Simulation summary

formula	system	method	remark	result
bimolecular surface step on Al/Co-terminated CoAl(110) that takes Co(tmeda)Cl$_2$* + AlI$_2$* to Co(tmeda)Cl* + AlClI$_2$*	tmeda: tetramethylethylenediamine	harmonic transition-state theory on RPBE//rev-vdW-DF2	may include the slab's own magnetism; a bond is so stretched that an adsorbate may be little more than its pieces; the barrier may be far too high, as the path may not begin at the reactant's lowest pose; further bonds break past the saddle	base-10 logarithm of the per-site forward rate constant in s⁻¹ at 200 °C and unit coverages -1.0; base-10 logarithm of the per-site forward rate constant in s⁻¹ at 300 °C and unit coverages 1.3; base-10 logarithm of the per-site forward rate constant in s⁻¹ at 400 °C and unit coverages 2.9
the reaction Al(C2H5)(Cp)* → Al(Cp)* + C2H5* on Al-terminated RuAl(100)	-	harmonic transition-state theory on RPBE//rev-vdW-DF2	-	log10(k$_f$/s⁻¹) at 200 °C 10.8; log10(k$_f$/s⁻¹) at 300 °C 11.5; log10(k$_f$/s⁻¹) at 400 °C 11.9; common logarithm of the rate constant of the back reaction in s⁻¹ per site, at 300 °C and unit coverages 8.2
CH$_2$C(O)CHC(C)O(a) → CH$_2$C(O)CHCO(a) + C(a) on the ruthenium (0001) surface	-	harmonic transition-state theory on RPBE//rev-vdW-DF2	-	log10(k$_f$/s⁻¹) at 200 °C 7.5; log10(k$_f$/s⁻¹) at 300 °C 8.6; log10(k$_f$/s⁻¹) at 400 °C 9.4; common logarithm of the rate constant of the back reaction in s⁻¹ per site, at 300 °C and unit coverages 3.7
the reaction CH3NC* → CH2NC* + H* on Mo(111)	-	harmonic transition-state theory on RPBE//rev-vdW-DF2	-	log10(k$_f$/s⁻¹) at 200 °C 4.8; log10(k$_f$/s⁻¹) at 300 °C 6.1; log10(k$_f$/s⁻¹) at 400 °C 7.1; common logarithm of the rate constant of the back reaction in s⁻¹ per site, at 300 °C and unit coverages 5.7
dissociation step *CHNH → *CH + *NH on the (111) facet of Ir	-	harmonic transition-state theory on RPBE//rev-vdW-DF2	-	log10(k$_f$/s⁻¹) at 200 °C -2.3; log10(k$_f$/s⁻¹) at 300 °C 0.4; log10(k$_f$/s⁻¹) at 400 °C 2.3; common logarithm of the rate constant of the back reaction in s⁻¹ per site, at 300 °C and unit coverages -4.0
reaction Mo((CH3)3CN)2(N(CH3)2)2* → Mo((CH3)3CN)2(CH3NCH2)(N(CH3)2)* + H* on Si-terminated hexagonal MoSi2(10-11)	-	harmonic transition-state theory on RPBE//rev-vdW-DF2	further bonds break past the saddle; the reactant is unbound in this method, so this means little	log10(k$_f$/s⁻¹) at 200 °C 1.1; log10(k$_f$/s⁻¹) at 300 °C 3.2; log10(k$_f$/s⁻¹) at 400 °C 4.7
the reaction NO* → N* + O* on Si-terminated C54-TiSi2(111)	-	harmonic transition-state theory on RPBE//rev-vdW-DF2	-	log10(k$_f$/s⁻¹) at 200 °C 12.6; log10(k$_f$/s⁻¹) at 300 °C 12.7; log10(k$_f$/s⁻¹) at 400 °C 12.8; common logarithm of the rate constant of the back reaction in s⁻¹ per site, at 300 °C and unit coverages -14.2
H$_2$O* → OH* + H* on Ru/Si-terminated RuSi(110) with the CsCl structure	-	harmonic transition-state theory on optB88-vdW//rev-vdW-DF2	the same calculation in rev-vdW-DF2 missed its lab check on barriers	log10(k$_f$/s⁻¹) at 200 °C 5.2; log10(k$_f$/s⁻¹) at 300 °C 6.3; log10(k$_f$/s⁻¹) at 400 °C 7.1; common logarithm of the rate constant of the back reaction in s⁻¹ per site, at 300 °C and unit coverages 2.8; log10 γ at 300 °C, γ = reaction probability per gas-surface collision -5.1
elementary step SiH$_3$SiH$_2$SiH$_2$* + * → SiH$_3$SiH$_2$* + SiH$_2$* on Si-terminated NiSi$_2$(111)	-	harmonic transition-state theory on optB88-vdW//rev-vdW-DF2	the same calculation in rev-vdW-DF2 missed its lab check on barriers	log10(k$_f$/s⁻¹) at 200 °C 3.9; log10(k$_f$/s⁻¹) at 300 °C 5.4; log10(k$_f$/s⁻¹) at 400 °C 6.4; common logarithm of the rate constant of the back reaction in s⁻¹ per site, at 300 °C and unit coverages 4.0
the reaction Zr(Cp)* + H* → Zr* + CpH* on Si-terminated ZrSi2(021) (axes c < a < b)	-	harmonic transition-state theory on optB88-vdW//rev-vdW-DF2	the same calculation in rev-vdW-DF2 missed its lab check on barriers; only an estimate, as no saddle converged	base-10 logarithm of the per-site forward rate constant in s⁻¹ at 200 °C and unit coverages -24.7; base-10 logarithm of the per-site forward rate constant in s⁻¹ at 300 °C and unit coverages -18.2; base-10 logarithm of the per-site forward rate constant in s⁻¹ at 400 °C and unit coverages -13.5; common logarithm of the rate constant of the back reaction in s⁻¹ per site, at 300 °C and unit coverages 0.9
CH_ad → C$_{ad}$ + H_ad on Hf/N-terminated HfN(100)	-	harmonic transition-state theory on rev-vdW-DF2	this method missed its lab check on barriers; the program warned about an electronic state	log10(k$_f$/s⁻¹) at 200 °C 1.9; log10(k$_f$/s⁻¹) at 300 °C 3.9; log10(k$_f$/s⁻¹) at 400 °C 5.4; common logarithm of the rate constant of the back reaction in s⁻¹ per site, at 300 °C and unit coverages 4.1
surface reaction CH$_3$CH$_2$C_ads → CH$_3$CHC_ads + H_ads on NiSi(010) terminated by both Ni and Si atoms (axis convention b < a < c)	-	harmonic transition-state theory on optB88-vdW//rev-vdW-DF2	the same calculation in rev-vdW-DF2 missed its lab check on barriers	log10(k$_f$/s⁻¹) at 200 °C 7.0; log10(k$_f$/s⁻¹) at 300 °C 8.0; log10(k$_f$/s⁻¹) at 400 °C 8.7; common logarithm of the rate constant of the back reaction in s⁻¹ per site, at 300 °C and unit coverages 5.8
dissociation step *CH$_3$N(CH)CH → *CH$_3$NCH + *CH on the (111) facet of Ni	-	harmonic transition-state theory on optB88-vdW//rev-vdW-DF2	the same calculation in rev-vdW-DF2 missed its lab check on barriers	log10(k$_f$/s⁻¹) at 200 °C 6.6; log10(k$_f$/s⁻¹) at 300 °C 7.6; log10(k$_f$/s⁻¹) at 400 °C 8.4; common logarithm of the rate constant of the back reaction in s⁻¹ per site, at 300 °C and unit coverages 2.8
surface dissociation step CH$_3$N(CH$_3$)CH$_2$CHN(CH$_3$)CH$_3$* + * → CH$_3$N(CH$_3$)CH$_2$CN(CH$_3$)CH$_3$* + H* on Al/Ni-terminated NiAl(110)	-	harmonic transition-state theory on r2SCAN+rVV10//rev-vdW-DF2	the same calculation in rev-vdW-DF2 missed its lab check on barriers	log10(k$_f$/s⁻¹) at 200 °C 4.9; log10(k$_f$/s⁻¹) at 300 °C 6.4; log10(k$_f$/s⁻¹) at 400 °C 7.4; common logarithm of the rate constant of the back reaction in s⁻¹ per site, at 300 °C and unit coverages 6.5
elementary step TaCl$_2$* + * → TaCl* + Cl* on Al$_3$Ta(110) with Al termination	-	harmonic transition-state theory on r2SCAN+rVV10//rev-vdW-DF2	the same calculation in rev-vdW-DF2 missed its lab check on barriers	log10(k$_f$/s⁻¹) at 200 °C 4.4; log10(k$_f$/s⁻¹) at 300 °C 5.8; log10(k$_f$/s⁻¹) at 400 °C 6.8; common logarithm of the rate constant of the back reaction in s⁻¹ per site, at 300 °C and unit coverages 9.3
breakdown of CNC(CH2)NC already adsorbed on Co/Si-terminated CoSi(100) into CH2CNC* and CN*	-	harmonic transition-state theory on r2SCAN+rVV10//rev-vdW-DF2	the same calculation in rev-vdW-DF2 missed its lab check on barriers; the slab's lower magnetic state isn't used	log10(k$_f$/s⁻¹) at 200 °C 1.3; log10(k$_f$/s⁻¹) at 300 °C 3.2; log10(k$_f$/s⁻¹) at 400 °C 4.5; common logarithm of the rate constant of the back reaction in s⁻¹ per site, at 300 °C and unit coverages 0.9